Simulation summary

Q: What does rev-vdW-DF2 give for the reaction H2O* + O* → 2 OH* on Si-terminated C54-TiSi2(111) (remark: this method missed its lab check)?
A: The activation barrier from the separately adsorbed reactants is 0.05 eV.

Q: What does rev-vdW-DF2 give for conversion of the ring substituent C(C)(CH<sub>3</sub>) to C(C)(CH<sub>2</sub>) in adsorbed cyclo[C(C(C)(CH<sub>3</sub>))CHCHC(CH<sub>2</sub>)CHCH] by O*, with formation of OH*, on Ru(0001) (remark: this method missed its lab check; the barrier may be too low, as DFT didn't follow the whole path)?
A: The activation barrier from the separately adsorbed reactants is 1.53 eV.

Task: estimate the optB88-vdW//rev-vdW-DF2 result for the reaction WCp2* + H* → W(Cp)* + CpH* on W(110) (remark: the same calculation in rev-vdW-DF2 missed its lab check; the saddle is only one stage's, and another may be higher; DFT didn't follow the whole path).
Answer: activation barrier from the separately adsorbed reactants 1.76 eV

Task: estimate the optB88-vdW//rev-vdW-DF2 result for the reaction Ti(N(CH3)2)2Cl* + AlH(CH3)2Cl* → TiH(N(CH3)2)2Cl* + Al(CH3)2Cl* on Al-terminated Al3Ti(110) (remark: the same calculation in rev-vdW-DF2 missed its lab check; only an estimate, as no saddle converged).
Answer: activation barrier from the separately adsorbed reactants 0.41 eV

Q: What does optB88-vdW//rev-vdW-DF2 give for the reaction Cu(hfac)(cod)* + H* → Cu(cod)* + Hhfac* on Cu(111) (Hhfac: hexafluoroacetylacetone (enol), cod: 1,5-cyclooctadiene, hfac: hexafluoroacetylacetonate) (remark: the same calculation in rev-vdW-DF2 missed its lab check; DFT didn't follow the whole path)?
A: The activation barrier from the separately adsorbed reactants is 0.67 eV.

Q: What does optB88-vdW//rev-vdW-DF2 give for the reaction Rh(acac)(CO)2* + O* → Rh(acac)(CO)* + CO2* on Rh(111) precovered with 5.1 O per nm² (1.57 nm² cell, acac: acetylacetonate) (remark: the same calculation in rev-vdW-DF2 missed its lab check on clean surfaces' barriers; the barrier may be too low, as DFT didn't follow the whole path; DFT didn't follow the whole path)?
A: The activation barrier from the separately adsorbed reactants is 1.37 eV.

Q: What does rev-vdW-DF2 give for the reaction between adsorbed Al(N(CH₃)₂)2 and adsorbed RuCl₂(CO)₃ yielding Al(N(CH₃)₂)2Cl and RuCl(CO)₃ adsorbates on aluminum-terminated RuAl(100) (remark: this method missed its lab check; close to its periodic image, so may depend on the cell's size; a lower path, on which other bonds change too, may exist; a lower minimum lies just before the saddle)?
A: The activation barrier from the separately adsorbed reactants is 0.15 eV.

Task: estimate the r²SCAN+rVV10//rev-vdW-DF2 result for the reaction NH3* + O* → NH2* + OH* on Ni/Si-terminated NiSi(010) (axes b < a < c) (remark: the same calculation in rev-vdW-DF2 missed its lab check).
Answer: activation barrier from the separately adsorbed reactants 0.59 eV

Task: estimate the r²SCAN+rVV10//rev-vdW-DF2 result for the reaction MoO(OH)Cl2* + H* → MoOCl2* + H2O* on Mo/N-terminated β-Mo2N(001) (remark: the same calculation in rev-vdW-DF2 missed its lab check).
Answer: activation barrier from the separately adsorbed reactants 2.10 eV

Q: What does optB88-vdW//rev-vdW-DF2 give for the reaction TiCl* + H* → Ti* + HCl* on Al-terminated γ-TiAl(110) (remark: the same calculation in rev-vdW-DF2 missed its lab check; the top lies below the separated reactants or products)?
A: The activation barrier from the separately adsorbed reactants is 2.56 eV.

Q: What does RPBE//rev-vdW-DF2 give for the reaction Ir(EtCp)(chd)* + O* → Ir(cyclo[CH2CHCHCHCHCH])(EtCp)* + OH* on Ir(211) (chd: 1,3-cyclohexadiene) (remark: a much lower path may exist)?
A: The activation barrier from the separately adsorbed reactants is 2.23 eV.

Q: What does r²SCAN+rVV10//rev-vdW-DF2 give for the reaction TiNF* + H* → TiN* + HF* on N/Ti-terminated TiN(100) (remark: the same calculation in rev-vdW-DF2 missed its lab check; freeing the products takes more than this barrier; a reactant or product has no intact minimum)?
A: The activation barrier from the separately adsorbed reactants is 2.26 eV.

Q: What does optB88-vdW//rev-vdW-DF2 give for SiN(CH<sub>3</sub>)<sub>2</sub>_ads + H_ads -> HN(CH<sub>3</sub>)<sub>2</sub>_ads + Si_ads on NbSi<sub>2</sub>(10-12) (Si-terminated) (remark: the same calculation in rev-vdW-DF2 missed its lab check; the saddle is only one stage's, and another may be higher; DFT didn't follow the whole path)?
A: The activation barrier from the separately adsorbed reactants is 1.40 eV.

Q: What does rev-vdW-DF2 give for the reaction (Cp)* + O* → cyclo[CCHCHCHCH]* + OH* on Mo(110) (remark: this method missed its lab check)?
A: The activation barrier from the separately adsorbed reactants is 1.51 eV.

Q: What does r²SCAN+rVV10//rev-vdW-DF2 give for the reaction of adsorbed NH<sub>3</sub> with adsorbed F to form adsorbed NH<sub>2</sub> and adsorbed HF on the (110) surface of CsCl-structured RuSi terminated by both Ru and Si (remark: the same calculation in rev-vdW-DF2 missed its lab check)?
A: The activation barrier from the separately adsorbed reactants is 1.57 eV.

Task: estimate the optB88-vdW//rev-vdW-DF2 result for the reaction between adsorbed Al(CH<sub>3</sub>CH(CH<sub>2</sub>)CH<sub>3</sub>)3Cl and adsorbed Ir(CO)<sub>3</sub> that produces adsorbed Al(CH<sub>3</sub>CH(CH<sub>2</sub>)CH<sub>3</sub>)2Cl and adsorbed Ir(CH<sub>3</sub>CH(CH<sub>2</sub>)CH<sub>3</sub>)(CO)<sub>3</sub> on IrAl(110) terminated by aluminum and iridium (remark: the same calculation in rev-vdW-DF2 missed its lab check; a bond is so stretched that an adsorbate may be little more than its pieces; the barrier may be far too high, as the path may not begin at the reactant's lowest pose; the path may not begin at the reactant's pose).
Answer: activation barrier from the separately adsorbed reactants 1.30 eV